{"formula": "bare monoclinic HfO2(-111)", "case": "surface Hf atom (bonded to 5 O, and to C of the adsorbate; 1.0 Å below the adsorbate-free surface's top heavy atom) beside reacted CF2 (split into CF (on Hf and O) and F (on Hf)), coverage 0.76 per nm²", "xc": "PBEsol ΔSCF on r2SCAN+rVV10 geometries", "remark": "its lab check passed, but had no case like this; other products may be lower; less sure for a transition metal in a compound", "XPS chemical shift of Hf 4f7/2 from the substrate component [eV]": -0.07}